Simulation summary

Within HSE06, Sn on Hf's site in monoclinic HfO2 (P21/c) (charge +1, spin 1/2, about C1 symmetry, nucleus: O with 2 Hf at 2.05 to 2.08 Å and 1 Sn at 2.10 Å, 2.71 Å from the atom with the most spin) is found to have a principal component of A(¹⁷O) with the smallest absolute value of 2.48 MHz, a ¹⁷O HFC principal value Aii (second largest in magnitude) of 2.67 MHz, a ¹⁷O A-tensor eigenvalue of largest magnitude of -18.2 MHz and a core-polarisation term of the isotropic ¹⁷O HFCC of 5.52 MHz.
Within transition-state theory on r2SCAN+rVV10, one Kr atom in borophosphosilicate glass with three B and two P to 14 Si (modelled as Si28B6P4O75) (at one cell's bottleneck, in a ring of 7 Si, 1 B, 3 P and 11 O atoms, centred 2.3 Å from the nearest atom of the undisturbed glass, closest contact Kr to O 2.76 Å) (remark: not checked against measurements; the glass is a bond-switching model; uncertain by an order of magnitude or more; a real film may be far more permeable) is found to have a cell-specific log10 permeability (mol/(m s Pa), dilute gas, T = 25 °C) of -31.6, a cell-specific log10 permeability (mol/(m s Pa), dilute gas, T = 200 °C) of -25.0, a cell-specific log10 permeability (mol/(m s Pa), dilute gas, T = 400 °C) of -21.7 and a cell-specific log10 permeability (mol/(m s Pa), dilute gas, T = 900 °C) of -18.3.
Within transition-state theory on r2SCAN+rVV10 (no better than guessing on published processes), the initial uptake of MoO2Cl2 after the inhibitor HCOOH (100 Pa; a layer with a one-molecule gap in each cell wherever it stays) on clean Mo(110) vs. amorphous SiO₂ with 4.1 OH/nm² (precursor pressure at the surface 10 Pa) (remark: this method missed its lab check on sticking probabilities; first steps on ideal surfaces, not a film's selectivity; one patch of a glass that a learned potential made; the slab has a lower form; this approach missed its lab check on selectivity; uptake on SiO2 may be too low) is found to have a lg of the substrate-to-substrate uptake rate ratio, Mo(110) divided by SiO₂, T = 250 °C of 6.6.
Within rev-vdW-DF2//r2SCAN+rVV10, the reaction Br* + H* → HBr(g) (recombinative desorption) at neighbouring atoms of two dimers in one row (Si-Br and Ge-H) on otherwise adsorbate-free Si(001)-(2×1) (2.36 nm² slab cell) (remark: r2SCAN+rVV10 missed its lab check on barriers; a state with two lone dangling bonds may have a lower, spin-polarized form; no saddle was found) is found to have a ΔE‡ of 1.92 eV.
Within HSE06 ΔSCF on r2SCAN geometries, a metal with a share of the trapped electrons at an O vacancy holding one H (charge -1; with two electrons trapped on metals) in InGaZnO₄ (amorphous) (remark: not checked against measurements; a learned potential made the glass; without the cell's charged background, about 0.2 eV higher per unit of positive charge; some sites may ionize in a larger cell; some sites aren't minima in HSE06; some sites include a lasting rearrangement of the glass; most sites are probably less stable than at charge +1) is found to have a mean shift in In 3d core-electron binding energy (ΔCEBE) across the 11 sites whose first coordination shell is 3 O, measured from the In average in the defect-free film of -0.25 eV, a mean shift in In 3d core-electron binding energy (ΔCEBE) across the 16 sites whose first coordination shell is 4 O, measured from the In average in the defect-free film of -0.59 eV and a mean shift in In 3d core-electron binding energy (ΔCEBE) across the 5 sites whose first coordination shell is 5 O, measured from the In average in the defect-free film of -0.50 eV.
the step with initial state cyclo[C(C(C)(CH₃))CCC(CH₂)CHCH]* and final state cyclo[C(C(C)(CH₃))CCC(CH)CHCH]* + H* on Ru (0001) was studied in optB88-vdW//rev-vdW-DF2 (remark: the same calculation in rev-vdW-DF2 missed its lab check), where its activation barrier relative to the adsorbed reactant equals 0.92 eV.
One impact of a neutral 25 eV Ar atom on Si(100)-(2×1), with one Br on each dimer atom (incident along the normal, aimed at a point 0.1 Å from the highest Si atom, on a line that passes 0.77 Å from Br 2.1 Å above the top and 0.10 Å from Si at the top, slab at 0 K, depths below the host's highest atom, negative above it) was studied in r2SCAN molecular dynamics (remark: one trajectory, not a mean), where its kinetic energy of the target slab 150.3 fs into the simulation equals 8.54 eV and its kinetic energy of the target slab 570.3 fs into the simulation equals 4.38 eV.
Within r2SCAN + Boltzmann transport with a constant mean free path, Al₂BaSi₂ (#139) (at the r2SCAN equilibrium geometry) (remark: not checked against measurements) is found to have an orbital MR (B ⊥ I, Bλ = 100 T nm, three-axis average) of 2.1 %, an orbital MR (B ⊥ I, Bλ = 1000 T nm, three-axis average) of 63 %, a longitudinal orbital magnetoresistance Δρ/ρ at Bℓ = 100 T nm, averaged over three axes of 0.28 % and a longitudinal orbital magnetoresistance Δρ/ρ at Bℓ = 1000 T nm, averaged over three axes of 4.9 %.
The band of the C-C stretch of CH3 bonded to C (mixed with the rock of CH3 bonded to C; skeletal bend at S bonded to C and two Cu; one mode per cell) at the reacting site after the step EtSH → SEt* + H* (EtSH dissociates at a bond to H) on clean Cu(111) surface (lateral cell size 0.9 nm²) was studied in PBEsol (remark: such values missed their lab check in r2SCAN+rVV10; the product may have lower forms), where its harm. freq. equals 1044 cm-1.
The phosphorus vacancy in cubic indium phosphide (#216) (charge +2, spin 1/2, about C3v symmetry, nucleus: In with 3 P at 2.51 Å, 4.64 Å from the atom with the most spin) was studied in DD-PBE0 on HSE06 geometries (remark: this charge is never the stable one; the isotropic part lacks core polarization), where its isotropic hyperfine coupling constant a_iso for ¹¹⁵In equals 49.5 MHz and its ¹¹⁵In dipolar hyperfine coupling T (A∥ = A_iso + 2T) equals 33.5 MHz.
gaseous WCp(CO)2(NO) (name: dicarbonyl(cyclopentadienyl)(nitrosyl)tungsten) was studied in B2GP-PLYP-D3(BJ)//ωB97X-D3(BJ) (remark: not checked against measurements; spin-contaminated), where its vertical ionisation energy (VIE) equals 8.29 eV, its AIE equals 8.18 eV, its adiabatic electron affinity (AEA) equals 0.31 eV and its vertical electron detachment energy of the anion equals 0.97 eV.
wurtzite Al0.75Sc0.25N with As on 4.17% of the anion sites (stress-free, one quasi-random Al36Sc12N46As2 cell) was studied in PBEsol (remark: the same calculation in r2SCAN+rVV10 missed its lab check), where its ion-clamped dielectric constant perpendicular to c equals 5.57 and its extraordinary component of the high-frequency dielectric tensor, E ∥ c equals 5.90.
gaseous TiCl2(NEtMe) (name: dichloro(ethylmethylamido)titanium) was studied in PBE0-D3(BJ)//ωB97X-D3(BJ) (remark: not checked against measurements), where its vertical ionisation energy (VIE) equals 7.70 eV, its adiabatic IP (cation undergoes rearrangement) equals 7.31 eV, its vertical EA equals 0.78 eV, its adiabatic electron affinity (AEA) equals 1.22 eV and its vertical electron detachment energy of the anion equals 1.73 eV.
the reactant complex of the gas-phase protolysis Ni(acac)2 + CH3OH → Ni(CH3O)(acac) + Hacac (triplet; Hacac: acetylacetone (enol), acac: acetylacetonate) was studied in ωB97X-V, where its q_Hirshfeld (first reactant fragment) equals -0.16 e and its total spin population on the atoms of the first reactant equals 1.97.
vacancy-compensated Ga-doped Pca2₁ ZrO₂, Ga on 6.25% of cation sites and vacancies on 1.56% of O sites ((001) epitaxial film, 0% biaxial strain, alloy modeled by one Zr₃₀Ga₂O₆₃ SQS) was studied in LDA (remark: not checked against measurements), where its cell length a equals 5.197 Å, its unit-cell dimension along the b axis equals 5.007 Å and its lattice parameter c equals 5.028 Å.
perovskite-type BaTiO₃ (epitaxial (001) film, -3% in-plane biaxial strain, P4mm symmetry) was studied in HSE06 on r2SCAN+rVV10 geometries (remark: not checked against measurements), where its calculated bandgap equals 3.41 eV.
The hydrogen-nitrogen pair (Hᵢ–N_C) in carbon (C) (#227) (charge +1, spin 1/2, about C3v symmetry, nucleus: N with 1 H at 1.07 Å and 3 C at 1.49 Å, part of the defect, 2.27 Å from the atom with the most spin) was studied in r2SCAN on HSE06 geometries, where its ¹⁴N quadrupole coupling constant e²qQ/h equals -2.71 MHz and its spin density integrated over the atom's Voronoi cell equals 0.224 electrons.
Within r2SCAN+rVV10, the reaction Si-O + HF → Si-F + H-O of one molecule with one Si-O bond in F-doped silicon oxide (SiOF) with 7 at.% F (amorphous Si₃₆F₈O₆₈ model) (a single 1.63 Å bond, picked for its low product energy, between the attacked Si (bound to 4 O) and the leaving O (bound to 2 Si, bond angle 123°)) (remark: not checked against measurements; the glass is a bond-switching model) is found to have an energy of the unreacted molecule adjacent to the bond vs. the isolated molecule and guest-free glass of -0.45 eV.
The nitrogen vacancy in wurtzite aluminum nitride (#186) (charge 0, spin 1/2, about Cs symmetry, nucleus: N with 4 Al at 1.88 to 1.89 Å, 3.74 Å from the atom with the most spin, mean of 2 alike) was studied in r2SCAN on HSE06 geometries (remark: in a test radical the isotropic part was over 25% off the all-electron value), where its isotropic part of the nitrogen-14 hyperfine tensor equals 14.3 MHz and its dipolar hyperfine coupling T of ¹⁴N (A∥ = A_iso + 2T) equals 1.60 MHz.
Within r2SCAN with HSE06 band edges, interstitial Cl in ZrO2 (Pca21) (in the growth that favours it most, with chemical potentials relative to the elements of -1.2 eV for Cl) (remark: a lower state may be missing; the guest may have taken a host atom's site; not checked against measurements) is found to have a defect formation energy at the valence band maximum (q = +1) of 3.39 eV, a defect formation energy at the valence band maximum (q = -1) of 7.51 eV, a defect formation energy at the valence band maximum (q = -2) of 12.37 eV and a formation energy for EF in the middle of the band gap of 4.76 eV.
Within rev-vdW-DF2//r2SCAN+rVV10, the reaction [S]* + Ta(NMe2)5 → NMe2* + [S]Ta(NMe2)4* (Ta(NMe2)5 = pentakis(dimethylamido)tantalum) at a full inhibitor layer of butanethiol (bound by BuSH → C4H9* + S* + ½ H2; 2.7 per nm²), less one molecule per cell, on clean W(110) surface (lateral cell area: 1.48 nm²) (remark: not checked against measurements; the separated products may be too high) is found to have an overall reaction energy, separated reactants to separated products of 2.60 eV.
Within B2GP-PLYP-D3(BJ)//ωB97X-D3(BJ), the process e⁻ + AlH₂(NH₂) → AlH₂⁻ + NH₂ (DEA, gas phase) (remark: not checked against measurements) is found to have a thermodynamic threshold (T = 0 K) of 3.70 eV.
atomic Si adsorbed on Si-terminated HfSi(210) (axes b < c < a) was studied in rev-vdW-DF2, where its net Bader charge of the adsorbate equals -0.36 e, its work-function difference between the surface with and without the adsorbate, one adsorbate per 1.07 nm² equals 0.12 eV and its upper end of the adsorbate's harmonic vibrational spectrum equals 323 cm-1.
Within r2SCAN-D4//PBE0-D3(BJ), the gas-phase reaction MoO2Br2 + H2 → MoO2HBr + HBr (remark: not checked against measurements) is found to have a ΔH_rxn at 298 K of 141.3 kJ mol⁻¹.
One NO molecule in amorphous SiOCN with 11% H (modelled as Si40O40N18C10H14) (at one cell's bottleneck, in a ring of 9 Si, 2 C, 4 N and 3 O atoms, centred 1.96 Å from the nearest atom of the undisturbed glass, closest contact N to H 2.33 Å) was studied in PBE0-D3(BJ) on r2SCAN+rVV10 geometries (remark: not checked against measurements; the glass is a bond-switching model; the search can miss sites where the gas takes an electron or reacts), where its energy barrier for permeation from the gas phase to the highest saddle point on the most favourable path through the glass equals 0.82 eV and its bottleneck energy of the easiest diffusion path through the glass, relative to the most stable site equals 1.16 eV.
Within HISS, a missing oxygen atom near the interface of o-Hf₀.₅Zr₀.₅O₂(100) on a-SiO₂ (0.3 Å into the orthorhombic Hf0.5Zr0.5O2 from interface 1, total charge 0, reaction: the O vacancy + H2 → 2 H on its cations) (remark: one path at one site in one model; the bonds that change differ from those named; the reactants have a lower arrangement; not checked against measurements) is found to have a forward activation energy of 0.94 eV and a reaction energy, ΔE of -0.89 eV.
Within r²SCAN, polar orthorhombic HfO₂ (space group Pca2_1) with 6.25% of the cations replaced by In and 6.25% by Ta (σ = 0, Hf₂₈In₂Ta₂O₆₄ SQS (one configuration), monodomain, direction 1 = longest axis, direction 3 = +P defined from the fluorite structure) (remark: not checked against measurements) is found to have a d33 of -1.6 pm/V, a d31 of -5.0 pm/V, a d32 of -1.4 pm/V, a d15 of -3.7 pm/V, a d24 of 6.6 pm/V and an effective piezoelectric coefficient d33,f of a clamped film along c of -3.33 pm/V.
Within r2SCAN+rVV10, the (0001) face of α-quartz (SiO₂), originally adsorbate-free and capped by Si-O-Si bridges, with 2.8 × 10¹⁴ O atoms/cm² each replaced by 2 F (lateral cell area of 1.44 nm²) (remark: a rebuilt layer, which a real surface needn't reach; from a provisional projection) is found to have a mean ICOHP in the unmodified structure for the back bonds to O that remain intact when surface Si binds 1 added F and is lifted of -9.12 eV and a mean post-modification ICOHP of the unbroken back bonds to oxygen for a lifted surface silicon atom bonded to 1 of the added fluorine atoms of -9.12 eV.
rutile TiO2 with 2 Al for Ti and 1 O vacancy in 16 formula units (lowest arrangement found, (101) film at +2% biaxial strain, space group P1, the ideal rutile cell's axes) was studied in LDA (remark: not checked against measurements; the rutile cell can't hold a distortion that may lower it; for one orientation of the dopants; the cell is polar, so this may be a frozen ferroelectric's response; undoped rutile TiO2 comes out much too soft; includes local shifts around the defects), where its ionic polarisation (point-charge model, formal valences) equals 8.3 μC/cm2.
Within r²SCAN, Pt migration by the vacancy mechanism in TiSi2 (Fddd) (on Si's site, paired with a vacancy of Si, axes a < b < c) is found to have a net atomic charge of Pt from Bader analysis, lowest-energy state of -1.55 e, a μ(Pt) in the lowest-energy state of 0.0 μB, a relaxation volume in the lowest-energy state of 2.4 Å³, a minimum Pt-Si distance in the ground state of 2.50 Å and a minimum Pt-Ti distance in the ground state of 2.56 Å.
gaseous GaMe2(OMe) (name: methoxodimethylgallium) was studied in binary-encounter-Bethe (BEB) theory on Hartree-Fock orbitals with an ωB97M-V threshold (remark: not checked against measurements), where its ⟨σ_ion v⟩ for Maxwellian electrons at kT_e = 2 eV equals 2.4e-16 m³/s, its ⟨σ_ion v⟩ for Maxwellian electrons at kT_e = 3 eV equals 2.1e-15 m³/s, its ⟨σ_ion v⟩ for Maxwellian electrons at kT_e = 5 eV equals 1.5e-14 m³/s and its ⟨σ_ion v⟩ for Maxwellian electrons at kT_e = 10 eV equals 8.3e-14 m³/s.
the gas-phase dissociation GaF2⁻ → GaF + F⁻ was studied in ωB97M-V//ωB97X-D3(BJ) (remark: not checked against measurements), where its ΔE of dissociation at 0 K equals 2.41 eV.